| crystal | space group | method | interband ε2 (3 eV) | interband ε2 (5 eV) |
|---|---|---|---|---|
| CaLa4S5 | I4/m | r²SCAN+rVV10 | 1.8 | 3.5 |
| ScVRh4Ga2 | P4/mmm | r2SCAN | 17 | 11 |